Computed values

We ran hybrid DFT (HSE06) on Ge on N's site in wurtzite AlN (P63mc) (net spin 1 μB at charge +4 and 2 μB at charge +3) (remark: one charge is never the lowest (negative U); an unsure charge correction) and found that its (+4/+3) thermodynamic transition level above the valence band edge is 0.74 eV and its (+4/+3) thermodynamic transition level below the conduction band edge is 4.86 eV.

We ran r²SCAN+rVV10 on Hf$_{0.5}$Zr$_{0.5}$O$_2$ (polar orthorhombic Pca2₁) doped with Sc on 6.25% of the cation sublattice and charge-balanced by vacancies on 1.56% of O sites (cell relaxed to zero stress, single Hf$_{15}$Zr$_{15}$Sc$_2$O$_{63}$ SQS, all units switched together via the tetragonal structure) (remark: not checked against measurements) and found that its polarization switching barrier is 47.0 meV per formula unit, its E$_{reversed}$ − E$_{initial}$ (dopants fixed in place) is 6.2 meV per formula unit and its P$_{sp}$ (half the switching charge along c) is 50.1 μC/cm².

When gaseous W(iPr)Cl4 (name: tetrachloro(isopropyl)tungsten) is calculated with ωB97M-V//ωB97X-D3(BJ) (remark: not checked against measurements), the adiabatic EA is 3.06 eV.

When the reaction Ru(tmm)(CO)3 → Ru(tmm)(CO)2* + CO (Ru(tmm)(CO)3 = tricarbonyl(trimethylenemethane)ruthenium) at a full inhibitor layer of CF3COOH (bound by CF3COOH + OH* → C2O2F3* + H2O; 3.4 per nm²), less one molecule per cell, on a-SiO$_2$ (4.1 OH/nm²) (in-plane cell area 1.45 nm²) is calculated with HSE06-D3(BJ)//r²SCAN+rVV10 (remark: not checked against measurements; one patch of a glass that a learned potential made; the slab has a lower form), the E(adsorbed products) − E(separated reactants) is 1.11 eV and the reaction energy including product desorption, relative to the separated reactants is 1.28 eV.